When NdCuAl3 [I4mm] is calculated with r²SCAN, the states at the Fermi level is 0.25 per eV per atom.